Relaxed structures from a DFT study of these cases:
- an O vacancy with added H near the interface of HfO2 on GaN(0001)
- an O vacancy near the interface of HfO2 on GaN(0001)

They can include metastable forms and reference structures, such as a clean host or a free molecule. Learned potentials proposed many of the starting structures, and made any amorphous part.

A periodic cell (Ga75H5Hf36N75O72, charge +1), relaxed in r2SCAN:
263
Lattice="11.4785 0 0 -0.4415 11.47 0 0.3635 -0.1144 23.3649" pbc="T T T"
N 6.731 0.459 0.083
N 8.964 2.651 0.14
N 5.776 3.464 0.098
N 2.57 4.076 0.083
N 10.274 7.899 0.057
N 1.007 10.299 0.075
N 0.615 1.737 0.187
N 10.992 4.763 0.164
N 4.857 6.453 0.178
N 1.83 7.071 0.236
N 7.002 8.676 0.194
N 4.148 9.393 0.175
N 8.014 5.679 0.279
N 9.356 10.994 0.268
N 3.68 1.055 0.361
Ga 4.373 4.638 0.749
Ga 0.545 8.479 0.714
Ga 8.836 9.126 0.651
Ga 8.496 0.893 0.801
Ga 7.548 3.841 0.811
Ga 9.84 6.147 0.82
Ga 5.836 10.113 0.823
Ga 2.809 10.665 0.756
Ga 0.135 0.031 0.91
Ga 5.41 1.697 0.856
Ga 2.277 2.291 0.924
Ga 10.743 2.983 0.871
Ga 1.243 5.295 0.864
Ga 3.549 7.689 0.944
Ga 6.641 6.909 0.955
N 4.436 4.64 2.742
N 0.504 8.465 2.707
N 8.884 9.207 2.679
N 2.726 10.737 2.745
N 0.07 0.022 2.828
N 8.468 0.822 2.754
N 5.384 1.607 2.795
N 2.278 2.332 2.85
N 10.673 3.069 2.827
N 7.571 3.878 2.773
N 1.35 5.375 2.805
N 9.774 6.165 2.779
N 5.815 10.04 2.781
N 6.664 6.921 2.856
N 3.57 7.699 2.856
Ga 6.71 0.334 3.423
Ga 3.616 1.045 3.407
Ga 8.894 2.595 3.424
Ga 5.792 3.399 3.406
Ga 2.695 4.127 3.437
Ga 11.07 4.868 3.438
Ga 8.018 5.653 3.437
Ga 4.885 6.404 3.435
Ga 1.782 7.175 3.409
Ga 10.21 7.966 3.367
Ga 7.135 8.741 3.389
Ga 4.052 9.497 3.416
Ga 0.971 10.217 3.409
Ga 9.32 10.975 3.388
Ga 0.506 1.808 3.465
N 10.199 7.962 5.34
N 6.695 0.315 5.37
N 3.597 1.058 5.362
N 0.488 1.823 5.408
N 8.883 2.597 5.385
N 5.798 3.38 5.362
N 2.692 4.129 5.387
N 11.073 4.884 5.393
N 8.001 5.664 5.389
N 4.897 6.426 5.377
N 1.794 7.179 5.368
N 7.123 8.731 5.351
N 4.037 9.483 5.369
N 0.942 10.233 5.37
N 9.317 11.002 5.354
Ga 11.522 0.031 6.002
Ga 8.454 0.812 6.021
Ga 5.364 1.583 5.975
Ga 2.263 2.328 5.989
Ga 10.643 3.104 6.035
Ga 7.567 3.877 6.012
Ga 4.464 4.643 5.988
Ga 1.357 5.399 6.014
Ga 9.769 6.185 6.007
Ga 6.667 6.955 5.987
Ga 3.563 7.702 5.987
Ga 0.475 8.454 6.004
Ga 8.881 9.228 6.012
Ga 5.801 9.999 5.997
Ga 2.708 10.746 5.998
N 5.364 1.578 7.923
N 2.254 2.322 7.94
N 4.463 4.647 7.927
N 6.649 6.974 7.944
N 3.549 7.702 7.947
N 11.511 0.042 7.962
N 8.447 0.818 7.988
N 10.642 3.106 8.007
N 7.572 3.886 7.979
N 1.349 5.391 7.98
N 9.765 6.189 7.967
N 0.463 8.448 7.963
N 8.874 9.239 7.976
N 5.786 10.007 7.95
N 2.698 10.746 7.953
Ga 3.605 1.066 8.54
Ga 5.78 3.364 8.531
Ga 2.703 4.11 8.525
Ga 6.674 0.309 8.598
Ga 0.493 1.813 8.597
Ga 8.881 2.591 8.631
Ga 11.051 4.9 8.631
Ga 7.985 5.714 8.552
Ga 4.883 6.436 8.555
Ga 1.79 7.183 8.589
Ga 10.177 7.967 8.646
Ga 7.107 8.755 8.619
Ga 4.033 9.475 8.581
Ga 0.919 10.234 8.556
Ga 9.318 11.009 8.65
N 3.63 1.065 10.487
N 5.776 3.374 10.468
N 2.725 4.077 10.466
N 7.958 5.765 10.49
N 4.849 6.437 10.507
N 4.028 9.47 10.543
N 0.919 10.219 10.498
N 6.673 0.326 10.555
N 0.511 1.802 10.574
N 11.032 4.896 10.63
N 1.761 7.151 10.57
N 10.159 7.98 10.614
N 7.089 8.798 10.573
N 9.321 11.033 10.624
N 8.866 2.609 10.651
Ga 7.522 3.979 10.98
Ga 2.687 10.751 11.042
Ga 2.305 2.304 11.075
Ga 4.468 4.644 11.083
Ga 1.388 5.309 11.063
Ga 6.608 7.024 11.119
Ga 11.551 -0.007 11.217
Ga 8.413 0.789 11.242
Ga 5.372 1.614 11.158
Ga 10.667 3.086 11.222
Ga 3.53 7.701 11.158
Ga 0.451 8.475 11.155
Ga 5.759 10.051 11.247
Ga 9.683 6.212 11.278
Ga 8.841 9.252 11.351
H 10.856 2.911 12.842
O 7.287 4.261 12.8
O 1.752 5.071 12.898
O 6.186 7.171 12.928
H 8.754 9.374 12.905
O 2.572 10.939 12.852
O 5.423 1.679 13.025
O 2.428 2.288 12.999
O 4.509 4.579 12.976
O 3.287 7.826 13.024
O 9.39 6.287 13.086
O 0.612 8.498 13.052
O 5.591 10.22 13.129
O -0.138 11.389 13.079
O 8.173 0.814 13.166
Hf 1.485 6.852 13.878
Hf 7.581 2.671 13.968
Hf 4.033 0.691 14.118
Hf 0.606 1.604 14.09
Hf 3.038 3.899 14.129
Hf 6.123 5.485 14.062
Hf 4.908 8.504 14.18
Hf 1.404 9.949 14.383
Hf 7.074 11.044 14.735
O 9.084 3.746 14.807
O 11.442 5.855 14.912
O 4.721 6.578 14.889
O 6.81 8.977 14.92
Hf 9.402 5.934 14.982
O 3.41 10.202 15.016
O 2.009 0.541 15.062
O 6.192 3.58 15.106
O 1.391 3.124 15.294
O 2.517 5.546 15.282
O 10.581 1.522 15.378
O 1.824 8.031 15.439
O 5.62 0.398 15.49
O 3.901 2.394 15.491
O 7.401 6.129 15.526
O 7.788 1.511 15.71
O 0.01 9.895 15.826
O 8.702 10.509 15.826
O 9.637 7.71 16.188
O 4.513 8.498 16.314
Hf 0.854 4.784 16.426
Hf 3.587 6.81 16.6
Hf 7.856 8.675 16.599
Hf 10.811 -0.062 16.689
Hf 5.861 2.168 16.732
Hf 9.266 2.826 16.711
Hf 4.368 10.453 16.919
O 9.24 5.003 17.006
O 4.993 5.354 17.109
O 6.421 10.19 17.079
Hf 2.513 2.093 17.168
Hf -0.038 8.347 17.314
O 0.831 1.094 17.538
O 7.393 3.253 17.496
O 11.166 3.561 17.496
O 2.484 4.245 17.453
Hf 7.081 5.332 17.574
O 0.345 6.29 17.635
O 3.498 0.378 17.734
O 7.018 7.384 17.93
O 9.784 1.23 17.981
O 1.78 8.757 17.984
O 5.997 0.703 18.246
O 4.39 2.687 18.198
O 10.657 10.031 18.213
O 3.387 6.67 18.648
O 8.252 9.458 18.672
Hf 3.985 4.687 18.824
Hf 10.262 5.41 18.808
O 4.504 9.681 18.797
O 10.264 7.523 19.14
Hf 11.414 2.126 19.169
O 8.319 5.66 19.193
Hf 6.467 10.458 19.156
O 1.938 2.6 19.312
O 5.982 4.733 19.268
O 9.995 3.566 19.644
Hf 2.909 8.641 19.57
Hf 4.356 0.941 19.696
Hf 7.973 7.562 19.803
Hf 9.698 10.347 19.959
O 11.421 0.459 20.339
O 2.556 10.514 20.343
O 8.405 0.073 20.393
O 6.475 8.853 20.447
O 5.794 -0.082 20.723
O 5.576 2.361 20.726
O 1.564 4.991 20.773
O 1.481 7.622 20.813
O 4.071 4.65 20.952
O 11.365 9.665 21.027
O 10.195 5.765 21.057
O 4.059 7.659 21.051
O 9.117 8.694 21.096
Hf 6.186 4.336 21.198
O 2.959 1.37 21.252
O 11.576 2.775 21.279
O 7.945 3.271 21.287
O 6.886 6.412 21.286
Hf 10.945 7.676 21.259
Hf 7.147 1.246 21.474
Hf 2.016 3.188 21.474
Hf 1.131 11.188 21.485
Hf 9.951 3.844 21.695
Hf 2.761 6.265 21.671
Hf 5.763 7.995 22.081
H 9.767 10.968 22.62
H 3.981 1.039 22.709
H 8.248 5.793 22.652

A periodic cell (Ga75H5Hf36N75O72, net moment 1 μB), relaxed in r2SCAN:
263
Lattice="11.4785 0 0 -0.4415 11.47 0 0.3635 -0.1144 23.3649" pbc="T T T"
N 6.718 0.415 0.076
N 8.946 2.598 0.064
N 5.78 3.366 0.071
N 2.564 3.972 0.103
N 10.979 4.723 0.132
N 4.895 6.372 0.107
N 1.834 7.022 0.131
N 10.25 7.871 0.095
N 0.995 10.249 0.105
N 0.568 1.584 0.166
N 7 8.632 0.204
N 4.165 9.341 0.211
N 8.011 5.634 0.264
N 9.328 10.921 0.323
N 3.668 0.971 0.36
Ga 4.372 4.56 0.714
Ga 0.556 8.427 0.701
Ga 8.815 9.073 0.725
Ga 8.483 0.841 0.777
Ga 10.729 2.909 0.802
Ga 7.549 3.783 0.774
Ga 1.261 5.259 0.794
Ga 9.837 6.104 0.821
Ga 5.841 10.074 0.842
Ga 2.797 10.588 0.762
Ga 5.393 1.617 0.869
Ga 2.245 2.196 0.887
Ga 6.631 6.855 0.939
Ga 3.556 7.597 0.883
Ga -0.337 11.381 0.981
N 8.47 0.755 2.747
N 7.578 3.808 2.748
N 4.445 4.565 2.715
N 0.515 8.384 2.706
N 8.885 9.127 2.725
N 5.381 1.532 2.801
N 2.269 2.25 2.824
N 10.679 2.996 2.777
N 1.358 5.31 2.758
N 9.78 6.093 2.776
N 6.667 6.847 2.845
N 3.579 7.611 2.813
N 5.828 9.967 2.796
N 2.731 10.658 2.757
N -0.373 11.408 2.878
Ga 6.715 0.265 3.428
Ga 3.61 0.97 3.405
Ga 8.905 2.527 3.406
Ga 5.799 3.327 3.392
Ga 2.697 4.051 3.402
Ga 11.086 4.793 3.41
Ga 8.024 5.58 3.429
Ga 4.889 6.324 3.427
Ga 1.798 7.095 3.401
Ga 10.227 7.885 3.385
Ga 7.133 8.657 3.412
Ga 4.058 9.409 3.403
Ga 0.983 10.131 3.425
Ga 9.311 10.905 3.41
Ga 0.505 1.741 3.459
N 5.809 3.3 5.349
N 6.707 0.228 5.371
N 3.605 0.979 5.358
N 0.501 1.75 5.4
N 8.904 2.516 5.371
N 2.707 4.055 5.365
N 11.095 4.805 5.375
N 8.019 5.582 5.383
N 4.913 6.343 5.374
N 1.814 7.098 5.368
N 10.22 7.871 5.359
N 7.135 8.637 5.37
N 4.05 9.392 5.363
N 0.955 10.146 5.381
N 9.328 10.914 5.367
Ga 8.468 0.728 6.016
Ga 5.376 1.501 5.97
Ga 2.279 2.258 5.986
Ga 10.664 3.031 6.035
Ga 7.579 3.793 5.998
Ga 4.477 4.561 5.993
Ga 1.375 5.318 6.021
Ga 9.787 6.09 6.023
Ga 6.682 6.859 6.01
Ga 3.583 7.615 6.003
Ga 0.497 8.369 6.024
Ga 8.896 9.137 6.026
Ga 5.812 9.91 6.002
Ga 2.725 10.663 5.997
Ga 11.097 11.426 6.001
N 5.389 1.482 7.91
N 2.284 2.258 7.933
N 4.492 4.559 7.937
N 2.719 10.663 7.946
N 11.539 -0.028 7.956
N 8.474 0.712 7.971
N 10.676 3.031 8.005
N 7.591 3.784 7.951
N 1.374 5.314 7.995
N 9.787 6.079 7.992
N 6.679 6.862 7.972
N 3.578 7.611 7.968
N 0.488 8.368 7.985
N 8.898 9.139 7.986
N 5.806 9.9 7.953
Ga 3.624 0.988 8.538
Ga 5.811 3.261 8.537
Ga 6.698 0.206 8.589
Ga 0.532 1.743 8.605
Ga 8.906 2.493 8.593
Ga 2.733 4.037 8.557
Ga 8.006 5.581 8.589
Ga 4.908 6.342 8.6
Ga 1.818 7.103 8.62
Ga 7.13 8.65 8.638
Ga 4.046 9.396 8.597
Ga 0.943 10.17 8.569
Ga 9.357 10.913 8.646
Ga 11.092 4.81 8.683
Ga 10.198 7.862 8.657
N 6.709 0.189 10.535
N 3.656 0.991 10.462
N 5.815 3.242 10.463
N 2.773 4.026 10.495
N 7.98 5.574 10.538
N 0.938 10.18 10.506
N 0.582 1.745 10.582
N 8.897 2.469 10.564
N 4.882 6.344 10.569
N 1.795 7.096 10.609
N 10.186 7.855 10.621
N 7.119 8.666 10.592
N 4.031 9.402 10.553
N 9.38 10.916 10.611
N 11.097 4.796 10.716
Ga 7.551 3.768 11.048
Ga 2.386 2.252 11.125
Ga 4.535 4.518 11.135
Ga 6.672 6.882 11.147
Ga 0.466 8.434 11.128
Ga 2.71 10.704 11.085
Ga 8.45 0.66 11.182
Ga 5.407 1.477 11.163
Ga 1.467 5.253 11.162
Ga 3.567 7.642 11.197
Ga 11.579 -0.035 11.258
Ga 10.667 2.949 11.252
Ga 9.7 6.092 11.319
Ga 5.773 9.929 11.267
Ga 8.879 9.143 11.355
O 7.553 3.674 12.911
H 8.853 9.237 12.906
O 2.496 11.034 12.866
O 5.383 1.269 12.97
O 2.536 2.39 13.017
O 4.848 4.227 12.961
O 2.094 5.266 12.965
O 6.422 6.893 12.99
O 0.625 8.638 13.002
O 0.309 0.101 13.13
O 8.324 0.619 13.101
O 9.219 6.221 13.09
O 3.397 7.874 13.084
O 5.639 9.93 13.126
H 10.687 3.354 13.395
Hf 8.865 2.484 13.911
Hf 1.547 7.056 13.89
Hf 0.707 1.969 13.952
Hf 6.505 5.1 14.093
Hf 3.914 0.848 14.158
Hf 5.152 8.033 14.185
Hf 1.218 10.212 14.332
Hf 3.398 4.372 14.362
O 4.734 6.042 14.622
Hf 6.874 11.101 14.608
O 11.439 6.005 14.674
Hf 9.43 6.209 15.026
O 6.813 9.024 14.972
O 1.842 0.853 15.127
O 8.856 4.141 15.072
O 1.523 3.426 15.2
O 3.053 10.499 15.19
O 10.458 1.836 15.295
O 2.429 5.937 15.43
O 5.573 0.405 15.544
O 7.756 1.753 15.484
O 3.992 2.539 15.467
O 1.459 8.293 15.48
O 7.43 6.368 15.592
O 6.021 4.118 15.781
O 11.32 10.17 15.793
O 8.532 10.746 15.864
O 4.285 8.408 16.107
O 9.689 7.958 16.236
Hf 0.7 4.954 16.311
Hf 10.706 0.191 16.653
Hf 5.991 2.244 16.695
Hf 7.819 8.856 16.656
O 9.99 5.261 16.846
Hf 9.337 3.163 16.905
Hf 4.193 10.417 16.857
Hf 2.506 2.241 17.044
Hf 2.975 7.16 17
O 6.233 10.179 17.139
Hf -0.007 8.608 17.186
O 4.647 5.886 17.307
O 2.424 4.374 17.371
Hf 6.669 5.489 17.421
O 0.839 1.198 17.536
O 0.706 6.601 17.51
O 7.521 3.468 17.601
O 11.394 3.582 17.562
O 3.546 0.543 17.705
O 6.875 7.53 17.918
O 2.042 8.923 17.87
O 9.786 1.453 18.008
O 4.428 2.858 18.102
O 10.624 10.228 18.182
O 6.112 0.935 18.338
O 8.198 9.591 18.667
Hf 3.824 4.762 18.8
Hf 10.406 5.663 18.846
O 8.429 5.836 18.793
O 4.419 9.858 18.848
O 3.065 6.749 19.066
O 10.44 7.691 19.116
Hf 11.523 2.272 19.172
Hf 6.379 10.587 19.162
O 2.122 2.719 19.306
O 5.865 4.885 19.254
Hf 4.322 1.175 19.615
O 10.075 3.749 19.603
Hf 7.911 7.61 19.713
Hf 2.852 8.946 19.718
Hf 9.643 10.497 19.946
O 11.4 0.582 20.301
O 8.36 0.192 20.426
O 6.436 8.943 20.445
O 2.342 10.736 20.362
O 5.708 0.083 20.739
O 5.548 2.53 20.684
O 1.36 5.131 20.707
O 1.345 7.913 20.847
O 3.896 4.717 20.954
O 9.035 8.764 21.004
O 10.067 5.919 21.054
O 3.999 7.931 21.124
Hf 6.149 4.432 21.162
O 6.9 6.477 21.174
O 11.161 9.886 21.244
O 2.957 1.51 21.326
O 11.663 2.868 21.272
O 7.932 3.443 21.258
Hf 10.837 7.854 21.303
Hf 2.13 3.359 21.428
Hf 2.627 6.453 21.419
Hf 7.089 1.357 21.498
Hf 1.435 -0.036 21.616
Hf 9.985 3.942 21.648
Hf 5.781 8.034 22.06
H 8.272 5.759 22.638
H 3.989 0.959 22.706
H 9.794 10.803 22.677

A periodic cell (Ga75H5Hf36N75O72, charge -1), relaxed in r2SCAN:
263
Lattice="11.4785 0 0 -0.4415 11.47 0 0.3635 -0.1144 23.3649" pbc="T T T"
N 6.712 0.405 0.076
N 8.938 2.59 0.066
N 5.774 3.354 0.074
N 2.559 3.963 0.106
N 10.973 4.718 0.134
N 4.892 6.361 0.108
N 1.831 7.015 0.133
N 10.245 7.862 0.092
N 0.99 10.241 0.106
N 0.561 1.578 0.168
N 6.995 8.622 0.207
N 4.161 9.332 0.213
N 8.006 5.625 0.265
N 9.323 10.912 0.322
N 3.662 0.962 0.361
Ga 4.366 4.549 0.714
Ga 0.551 8.418 0.698
Ga 8.812 9.063 0.722
Ga 8.476 0.833 0.774
Ga 10.722 2.903 0.799
Ga 7.542 3.774 0.773
Ga 1.258 5.252 0.793
Ga 9.832 6.098 0.821
Ga 5.835 10.065 0.842
Ga 2.791 10.579 0.763
Ga 5.387 1.607 0.87
Ga 2.239 2.189 0.885
Ga 6.625 6.846 0.941
Ga 3.553 7.588 0.882
Ga -0.342 11.373 0.979
N 8.466 0.746 2.744
N 7.572 3.801 2.748
N 4.44 4.557 2.715
N 0.51 8.375 2.706
N 8.881 9.118 2.724
N 5.376 1.523 2.802
N 2.265 2.242 2.823
N 10.675 2.989 2.775
N 1.354 5.303 2.757
N 9.775 6.087 2.776
N 6.662 6.839 2.847
N 3.574 7.603 2.813
N 5.823 9.959 2.797
N 2.726 10.649 2.758
N -0.377 11.399 2.876
Ga 6.711 0.257 3.428
Ga 3.604 0.963 3.407
Ga 8.901 2.519 3.405
Ga 5.794 3.319 3.394
Ga 2.691 4.043 3.405
Ga 11.083 4.785 3.411
Ga 8.02 5.572 3.431
Ga 4.885 6.316 3.429
Ga 1.793 7.087 3.405
Ga 10.223 7.877 3.389
Ga 7.13 8.649 3.415
Ga 4.054 9.4 3.406
Ga 0.977 10.122 3.427
Ga 9.307 10.896 3.41
Ga 0.5 1.733 3.459
N 5.803 3.293 5.347
N 6.703 0.221 5.369
N 3.6 0.972 5.358
N 0.498 1.742 5.396
N 8.901 2.508 5.365
N 2.701 4.049 5.364
N 11.092 4.799 5.371
N 8.017 5.576 5.382
N 4.909 6.336 5.375
N 1.81 7.089 5.371
N 10.217 7.863 5.362
N 7.133 8.63 5.371
N 4.046 9.384 5.365
N 0.951 10.138 5.381
N 9.325 10.905 5.363
Ga 8.466 0.72 6.017
Ga 5.372 1.494 5.973
Ga 2.273 2.252 5.991
Ga 10.661 3.025 6.036
Ga 7.576 3.785 5.999
Ga 4.472 4.554 5.997
Ga 1.369 5.309 6.032
Ga 9.787 6.08 6.031
Ga 6.679 6.851 6.012
Ga 3.578 7.607 6.01
Ga 0.493 8.361 6.032
Ga 8.895 9.13 6.033
Ga 5.809 9.903 6.007
Ga 2.72 10.657 6.002
Ga 11.093 11.42 6.005
N 5.386 1.474 7.91
N 2.28 2.254 7.931
N 7.588 3.778 7.943
N 4.487 4.554 7.938
N 2.715 10.658 7.946
N 11.534 -0.035 7.953
N 8.473 0.701 7.962
N 10.675 3.025 7.99
N 1.368 5.306 8.001
N 9.789 6.068 7.996
N 6.676 6.856 7.97
N 3.573 7.603 7.971
N 0.486 8.36 7.991
N 8.898 9.132 7.991
N 5.804 9.894 7.955
Ga 3.618 0.985 8.542
Ga 5.809 3.256 8.536
Ga 6.701 0.203 8.594
Ga 0.523 1.74 8.62
Ga 8.912 2.485 8.595
Ga 2.727 4.03 8.57
Ga 8.006 5.574 8.588
Ga 4.906 6.335 8.606
Ga 1.812 7.092 8.634
Ga 7.128 8.643 8.642
Ga 4.042 9.391 8.599
Ga 0.936 10.167 8.577
Ga 11.087 4.787 8.715
Ga 10.196 7.851 8.669
Ga 9.354 10.911 8.657
N 6.711 0.187 10.538
N 3.653 0.99 10.462
N 8.897 2.46 10.527
N 5.811 3.24 10.458
N 2.771 4.023 10.507
N 7.981 5.57 10.53
N 0.934 10.175 10.51
N 0.577 1.736 10.561
N 4.883 6.339 10.572
N 1.794 7.09 10.622
N 10.184 7.848 10.632
N 7.118 8.659 10.591
N 4.029 9.398 10.55
N 9.376 10.916 10.621
N 11.094 4.775 10.727
Ga 7.564 3.751 11.024
Ga 2.363 2.243 11.13
Ga 4.537 4.51 11.143
Ga 6.678 6.872 11.149
Ga 0.464 8.432 11.139
Ga 2.707 10.702 11.082
Ga 8.453 0.683 11.193
Ga 5.404 1.476 11.16
Ga 1.453 5.24 11.183
Ga 3.569 7.639 11.2
Ga 11.583 -0.021 11.271
Ga 9.707 6.066 11.32
Ga 5.774 9.929 11.265
Ga 10.651 2.893 11.413
Ga 8.877 9.144 11.357
O 7.566 3.68 12.879
H 8.842 9.236 12.91
O 2.508 11.027 12.863
O 5.371 1.281 12.966
O 2.521 2.393 13.021
O 4.871 4.234 12.969
O 2.098 5.274 12.988
O 6.437 6.881 12.993
O 0.632 8.657 13.012
O 0.327 0.122 13.139
O 8.343 0.7 13.116
O 9.206 6.193 13.093
O 3.416 7.881 13.086
O 5.652 9.937 13.114
Hf 8.969 2.59 13.887
Hf 1.562 7.084 13.901
Hf 0.652 2.057 13.955
H 10.804 3.59 14.023
Hf 3.896 0.864 14.148
Hf 6.551 5.083 14.101
Hf 5.174 8.034 14.182
Hf 1.2 10.264 14.331
Hf 3.433 4.392 14.376
O 4.749 6.05 14.627
Hf 6.912 11.153 14.607
O 11.43 6.09 14.694
Hf 9.414 6.219 15.031
O 6.806 9.063 14.965
O 1.817 0.87 15.125
O 8.665 4.196 15.078
O 1.59 3.405 15.243
O 3.043 10.527 15.199
O 10.425 1.782 15.335
O 2.424 5.933 15.441
O 5.59 0.409 15.533
O 7.783 1.784 15.525
O 4.018 2.534 15.475
O 1.479 8.298 15.503
O 7.406 6.439 15.613
O 5.991 4.137 15.794
O 11.301 10.148 15.796
O 8.527 10.737 15.881
O 4.279 8.417 16.11
Hf 0.674 4.93 16.271
O 9.667 7.952 16.255
Hf 7.787 8.834 16.649
Hf 10.707 0.175 16.659
Hf 5.989 2.245 16.677
O 9.964 5.215 16.799
Hf 4.203 10.435 16.846
Hf 9.278 3.114 16.895
Hf 2.496 2.241 17.023
Hf 2.961 7.171 16.994
Hf -0.021 8.593 17.187
O 6.233 10.174 17.153
O 4.623 5.889 17.311
O 2.39 4.372 17.391
Hf 6.648 5.497 17.418
O 0.834 1.196 17.55
O 0.656 6.566 17.509
O 7.49 3.465 17.626
O 11.365 3.579 17.56
O 3.534 0.536 17.703
O 6.839 7.535 17.947
O 2.003 8.899 17.896
O 9.771 1.439 18.026
O 4.41 2.856 18.106
O 10.631 10.211 18.2
O 6.088 0.924 18.331
O 8.196 9.58 18.67
Hf 3.799 4.759 18.794
Hf 10.4 5.64 18.807
O 8.424 5.837 18.757
O 4.408 9.849 18.84
O 3.045 6.746 19.074
O 10.418 7.669 19.122
Hf 11.511 2.271 19.166
Hf 6.371 10.578 19.164
O 2.11 2.72 19.324
O 5.85 4.894 19.254
Hf 4.31 1.178 19.599
O 10.063 3.749 19.605
Hf 7.921 7.603 19.707
Hf 2.847 8.941 19.719
Hf 9.636 10.493 19.947
O 11.392 0.581 20.307
O 8.348 0.191 20.426
O 2.332 10.731 20.36
O 6.438 8.943 20.453
O 5.695 0.082 20.736
O 5.541 2.529 20.678
O 1.342 5.131 20.723
O 1.339 7.912 20.859
O 3.882 4.711 20.954
O 10.044 5.913 21.047
O 9.03 8.764 21.01
O 3.998 7.924 21.126
Hf 6.135 4.431 21.152
O 6.902 6.471 21.172
O 11.156 9.878 21.243
O 2.949 1.5 21.334
O 11.648 2.865 21.276
O 7.921 3.441 21.259
Hf 10.829 7.841 21.292
Hf 2.115 3.35 21.423
Hf 2.62 6.447 21.415
Hf 7.075 1.353 21.495
Hf 1.427 -0.042 21.611
Hf 9.972 3.945 21.643
Hf 5.781 8.024 22.055
H 8.264 5.751 22.639
H 3.98 0.95 22.707
H 9.791 10.791 22.675
